Calculated properties

Crystal & Space group & Case & Functional & Remark & Result \\
\hline
Lu4Ni13C4 & Cmmm, no. 65 & DFT-r2SCAN optimised structure, c0 < a0 < b0 & r²SCAN + Boltzmann transport with a constant relaxation time & this method missed its lab check on Hall coefficients for a constant mean free path; a component's sign depends on the scattering that is assumed & normal Hall coefficient at 295 K (low field along a, negative for n-type conduction) 2.82 ×10⁻¹⁰ m³/C; ordinary RH (B ∥ b, B → 0, 295 K) 9.84 ×10⁻¹⁰ m³/C; normal Hall coefficient at 295 K in a weak magnetic field parallel to c (negative for n-type conduction) 1.78 ×10⁻¹⁰ m³/C; directional mean of the ordinary Hall coefficient for ωcτ ≪ 1 at 295 K (RH < 0 for electrons) 4.82 ×10⁻¹⁰ m³/C \\
Cu2Cd Laves phase & P63/mmc, no. 194 & r2SCAN-relaxed structure & HSE06 + Boltzmann transport with a constant relaxation time & the same calculation in r2SCAN missed its lab check on Hall coefficients for a constant mean free path & normal Hall coefficient at 295 K (low field along a, negative for n-type conduction) -2.28 ×10⁻¹⁰ m³/C; normal Hall coefficient at 295 K in a weak magnetic field parallel to c (negative for n-type conduction) -1.91 ×10⁻¹⁰ m³/C; directional mean of the ordinary Hall coefficient for ωcτ ≪ 1 at 295 K (RH < 0 for electrons) -2.16 ×10⁻¹⁰ m³/C \\
Pt2Al & Pnma, no. 62 & r²SCAN geometry, b < a < c setting & PBEsol + Boltzmann transport with a constant relaxation time & the same calculation in r2SCAN missed its lab check on Hall coefficients for a constant mean free path; a component's sign depends on the scattering that is assumed & normal Hall coefficient at 295 K (low field along a, negative for n-type conduction) 3.12 ×10⁻¹⁰ m³/C; ordinary RH (B ∥ b, B → 0, 295 K) 1.29 ×10⁻¹⁰ m³/C; normal Hall coefficient at 295 K in a weak magnetic field parallel to c (negative for n-type conduction) 3.46 ×10⁻¹⁰ m³/C; directional mean of the ordinary Hall coefficient for ωcτ ≪ 1 at 295 K (RH < 0 for electrons) 2.62 ×10⁻¹⁰ m³/C \\
C40 tantalum digermanide & - & r2SCAN-relaxed structure & HSE06 + Boltzmann transport with a constant mean free path & the same calculation in r2SCAN missed its lab check & normal Hall coefficient at 295 K (low field along a, negative for n-type conduction) 3.27 ×10⁻¹⁰ m³/C; normal Hall coefficient at 295 K in a weak magnetic field parallel to c (negative for n-type conduction) 5.39 ×10⁻¹⁰ m³/C; directional mean of the ordinary Hall coefficient for ωcτ ≪ 1 at 295 K (RH < 0 for electrons) 3.98 ×10⁻¹⁰ m³/C \\